Computed values

PBEsol+SOC predicts that Mn4HgSeTe4 (space group I-4) (remark: not the ground state) has a DOS near EF (about ±0.2 eV) of 0.246 states/eV per atom, a largest single-site spin moment (m_max) of 4.326 μB and a max. abs. orbital moment on a single atom of 0.021 μB. vdW-DF-cx gives rhombohedral WCu5 (space group R32) (fixed WPt5 cell) (remark: doubtful: the cells may be in different spin or electronic states, so their differences needn't come from the stated change) a DOS near EF (about ±0.2 eV) of 1.052 states/eV per atom. GGA-PBEsol predicts that B2 PdCu (space group Pm-3m) (at 4 GPa) has a DOS near EF (about ±0.2 eV) of 0.983 states/eV per atom and a mean Fermi speed of 3.114 10⁵ m/s. r2SCAN-L gives orthorhombic W3Mn (space group Cmmm) a DOS near EF (about ±0.2 eV) of 0.625 states/eV per atom, a mean Fermi speed of 4.712 10⁵ m/s, a near-EF spin polarization of 19.82 % and a largest single-site spin moment (m_max) of 2.124 μB.